First-principles data

We ran DFT-r2SCAN on the strontium uranium nitride Sr3U4N9 (R3, #146) and found that its magnetisation is 0.044 T.
We ran DFT-r2SCAN on intermetallic Nb3V8Au (P3m1, #156) and found that its magnetisation is 0.066 T and its spin polarisation at Fermi level is -14 %.